Computed values

An arsenic-for-tin substitution in Hf2Sn (I4/mcm) (1 in every 8 substituted) was studied in OFR2, where its density of states within about 0.4 eV of the Fermi level equals 0.429 states/eV per atom.